Sc8Ti9WB36 in R-3m, rhombohedral | DFT (PBEsol) | ρ 4.69 g cm⁻³ | energy above the convex hull of competing phases 2 meV per atom | total density of states (TDOS) at EF 0.21 per eV per atom
Hf15ZrO32 in P1, triclinic | r2SCAN meta-GGA | ρ 9.83 g cm⁻³ | energy above the convex hull of competing phases 0 meV per atom | cohesive energy (E_coh) 7.80 eV atom⁻¹
Y2Ni4Ga3 in Cmce, orthorhombic | r2SCAN meta-GGA | ρ 7.43 g cm⁻³ | energy above the convex hull of competing phases 51 meV per atom | cohesive energy (E_coh) 4.47 eV atom⁻¹ | total density of states (TDOS) at EF 0.54 per eV per atom
Fe3Co5 in Cmmm, orthorhombic | r2SCAN meta-GGA | ρ 8.51 g cm⁻³ | energy above the convex hull of competing phases 15 meV per atom | cohesive energy (E_coh) 4.84 eV atom⁻¹ | total density of states (TDOS) at EF 0.67 per eV per atom
CaScBi in I4/mmm, tetragonal | DFT (PBEsol) | ρ 5.82 g cm⁻³ | energy above the convex hull of competing phases 10 meV per atom | total density of states (TDOS) at EF 0.72 per eV per atom
Sr24Ti7GeO40 in I-4m2, tetragonal | r²SCANh | ρ 4.84 g cm⁻³ | energy above the convex hull of competing phases 63 meV per atom
ZrHg in P4/mmm, tetragonal | r²SCAN+rVV10 | ρ 11.51 g cm⁻³ | energy above the convex hull of competing phases -53 meV per atom | total density of states (TDOS) at EF 0.54 per eV per atom
Ba3AlO5 in Pnma | r2SCAN meta-GGA | ρ 5.58 g cm⁻³ | energy above the convex hull of competing phases 46 meV per atom | cohesive energy (E_coh) 5.51 eV atom⁻¹
brownmillerite Sr2ScGaO5 | r2SCAN meta-GGA | ρ 4.82 g cm⁻³ | energy above the convex hull of competing phases -29 meV per atom | cohesive energy (E_coh) 5.82 eV atom⁻¹
Mn5V4O12 in C2/c | r²SCAN+U | ρ 4.76 g cm⁻³ | energy above the convex hull of competing phases 10 meV per atom
Sr3N2 in Ia-3, cubic | r2SCAN meta-GGA | ρ 4.20 g cm⁻³ | energy above the convex hull of competing phases 20 meV per atom | cohesive energy (E_coh) 3.65 eV atom⁻¹
AlB2-type YbSi2 | r2SCAN meta-GGA | ρ 6.95 g cm⁻³ | energy above the convex hull of competing phases 28 meV per atom | cohesive energy (E_coh) 4.32 eV atom⁻¹; vs observed: density 7.54 g/cm³ (hexagonal)
Ag8In2Sn in C2/m, monoclinic | r2SCAN meta-GGA | ρ 9.76 g cm⁻³ | energy above the convex hull of competing phases 33 meV per atom | cohesive energy (E_coh) 2.82 eV atom⁻¹ | total density of states (TDOS) at EF 0.27 per eV per atom
Ag4Ir3Nb(SO4)8 in C2/m, monoclinic | r²SCANh | ρ 5.05 g cm⁻³ | energy above the convex hull of competing phases 45 meV per atom
Tb5Ge3C in C2/m, no spin | r2SCAN meta-GGA | ρ 8.21 g cm⁻³ | total density of states (TDOS) at EF 0.481 per eV per atom
Pt8Al in I4/mmm | r2SCAN meta-GGA | ρ 19.49 g cm⁻³ | energy above the convex hull of competing phases -13 meV per atom | cohesive energy (E_coh) 5.79 eV atom⁻¹ | total density of states (TDOS) at EF 0.96 per eV per atom